1. BaSrHfS4 in P21/m: DSH calculated smallest direct gap 4.232 eV
2. GeSi7 in Cmm2, on the lattice of SnSi7: hybrid DFT (HSE06) calculated smallest direct gap 0.901 eV
3. MgLaAl2 in P4/mmm: DFT (r2SCAN) (remark: without LO-TO splitting) highest zone-center phonon 232 cm-1
4. NiC2N2SeS in Cm: optB88-vdW formation energy 0.18 eV/atom
5. MnRu in P4/mmm: DFT (LDA) calculated band gap 0.00 eV
6. Zn3Se2Te in Imm2: MS2 hole mass (harmonic mean over directions) 0.250 m_e
7. SbTeSe in C2/m: hybrid DFT (HSE06) calculated smallest direct gap 0.779 eV
8. Au2BrI in P-421m: PET-MAD-S 1.6+D3(BJ) (machine-learned potential) volume 29.4 Å³/atom
9. Li2BaSnTe2Se2 in Fmm2, on the lattice of Li2SrSnTe2Se2: DFT (r2SCAN) (remark: without LO-TO splitting) highest zone-center phonon 342 cm-1
10. Pt7Zn in Fm-3m: BEEF-vdW bulk modulus 207 GPa
11. NaIH6 in R-3m: PBEsol+SOC volume 18.7 Å³/atom
12. Y4BiAsO4 in Cmmm: DFT (PBEsol) volume 18.7 Å³/atom